DFT results

Crystal  Space group  Functional  Result
orthorhombic IrPtSn2  Pmma  r2SCAN  states at the Fermi level per eV per atom of its element (Pt 5d) 0.21; states at the Fermi level per eV per atom of its element (Ir 5d) 0.44; states at the Fermi level per eV per atom of its element (Sn 5s) 0.051; states at the Fermi level per eV per atom of its element (Sn 5p) 0.30
rhombohedral CaCu9In2  R-3m  r2SCAN  states at the Fermi level per eV per atom of its element (Ca 3d) 0.33; states at the Fermi level per eV per atom of its element (Cu 3d) 0.087; states at the Fermi level per eV per atom of its element (In 5s) 0.077; states at the Fermi level per eV per atom of its element (In 5p) 0.54
tetragonal Ag2Au2Sb  P4/mbm  r2SCAN  states at the Fermi level per eV per atom of its element (Ag 4d) 0.054; states at the Fermi level per eV per atom of its element (Au 5d) 0.071; states at the Fermi level per eV per atom of its element (Sb 5s) 0.044; states at the Fermi level per eV per atom of its element (Sb 5p) 0.60
hexagonal Ti6MnGa2  P-62m  r2SCAN  states at the Fermi level per eV per atom of its element (Ti 3d) 1.05; states at the Fermi level per eV per atom of its element (Mn 3d) 0.54; states at the Fermi level per eV per atom of its element (Ga 4s) 0.016; states at the Fermi level per eV per atom of its element (Ga 4p) 0.29
hexagonal Ti6Sn2Si  P-62m  r2SCAN  states at the Fermi level per eV per atom of its element (Ti 3d) 0.68; states at the Fermi level per eV per atom of its element (Sn 5s) 0.003; states at the Fermi level per eV per atom of its element (Sn 5p) 0.099; states at the Fermi level per eV per atom of its element (Si 3p) 0.020
Sc5NS4  I4/m  r2SCAN  states at the Fermi level per eV per atom of its element (Sc 3d) 0.86; states at the Fermi level per eV per atom of its element (N 2p) 0.039; states at the Fermi level per eV per atom of its element (S 3p) 0.060
tetragonal La3PdIn11  P4/mmm  r2SCAN  states at the Fermi level per eV per atom of its element (La 5d) 0.53; states at the Fermi level per eV per atom of its element (La 4f) 0.14; states at the Fermi level per eV per atom of its element (Pd 4d) 0.20; states at the Fermi level per eV per atom of its element (In 5s) 0.089; states at the Fermi level per eV per atom of its element (In 5p) 0.29
hexagonal CeCuSi  P6_3/mmc  r2SCAN  states at the Fermi level per eV per atom of its element (Ce 5d) 0.53; states at the Fermi level per eV per atom of its element (Ce 4f) 0.96; states at the Fermi level per eV per atom of its element (Cu 3d) 0.074; states at the Fermi level per eV per atom of its element (Si 3p) 0.15
PtAg2Au2  P-1  r2SCAN  states at the Fermi level per eV per atom of its element (Pt 5d) 0.39; states at the Fermi level per eV per atom of its element (Ag 4d) 0.045; states at the Fermi level per eV per atom of its element (Au 5d) 0.075
hexagonal Ag3In4  P6/mmm  r2SCAN  states at the Fermi level per eV per atom of its element (Ag 4d) 0.054; states at the Fermi level per eV per atom of its element (In 5s) 0.14; states at the Fermi level per eV per atom of its element (In 5p) 0.35
orthorhombic FrAg4Cl7  Immm  r2SCAN+rVV10  states at the Fermi level per eV per atom of its element (Ag 4d) 0.68; states at the Fermi level per eV per atom of its element (Cl 3p) 0.55
orthorhombic Y7CoS5  Cmcm  r2SCAN  states at the Fermi level per eV per atom of its element (Y 4d) 0.56; states at the Fermi level per eV per atom of its element (Co 3d) 0.37; states at the Fermi level per eV per atom of its element (S 3p) 0.065